- BaCo2Ga9 (P6/mmm, no. 191): DFT (r2SCAN) net magnetic moment μ 0.00 μB/atom
- CaV2Cl6 (P-31m, no. 162): r²SCAN+U net magnetic moment μ 0.00 μB/atom
- K2Co3O6 (P1, no. 1): r²SCAN+U+rVV10 net magnetic moment μ 0.00 μB/atom
- PbO (Pmmn, no. 59): optB86b-vdW net magnetic moment μ 0.00 μB/atom
- Fe3(H2PO4)(PO4)(OH)5·H2O (Cm): r²SCAN+U+rVV10 net magnetic moment μ 0.00 μB/atom
- LuBi(BO3)2 (Pc): DFT (PBEsol) net magnetic moment μ 0.00 μB/atom
- Cs3AgSi5 (Imm2, no. 44): DFT (r2SCAN) net magnetic moment μ 0.00 μB/atom
- TaBe2B5 (P-4m2, no. 115): DFT (r2SCAN) net magnetic moment μ 0.00 μB/atom